DFT results

tetragonal Al5Sb4As (I-4, No. 82) by DFT-PBE (remark: doubtful) → average electron effective mass 0.08 m_0